{"formula": "In2ZnCoLi4", "sg": "R3m", "xc": "r²SCAN+rVV10", "density of states within about 0.2 eV of the Fermi level [states/eV per atom]": 0.426}
{"formula": "MgLi4", "sg": "C2/m", "xc": "PBEsol", "density of states within about 0.2 eV of the Fermi level [states/eV per atom]": 0.503}